Computed values

crystal, space group, system, method, remark, maximum of the electron velocity–field curve [10⁷ cm/s]
TiGeO4, Cmmm, "bands: hse06, direction: fastest, kelvin: 300, field: 100, length: 50, height: 0.05", "ensemble Monte Carlo (on r2SCAN's valleys corrected by HSE06, with an input set by hand)", "with an input chosen by hand, still rising where the simulation ends", 1.749